cubic Cs2LiOsC6N6 in Fm-3m was studied in MACE-MPA-0 (machine-learned potential) (remark: without LO-TO splitting), where its highest-frequency Γ mode without LO–TO splitting equals 2169 cm-1.

SrCu2Ga2 in P4/nmm was studied in r2SCAN meta-GGA (remark: without LO-TO splitting), where its highest-frequency Γ mode without LO–TO splitting equals 204 cm-1.

Within PET-MAD-S 1.6+D3(BJ) (machine-learned potential), trigonal Na2TiF6 in P-31m (remark: without LO-TO splitting) is found to have a highest-frequency Γ mode without LO–TO splitting of 593 cm-1.

Within AM05, CuAlBr4 in I-4 (remark: without LO-TO splitting) is found to have a highest-frequency Γ mode without LO–TO splitting of 383 cm-1.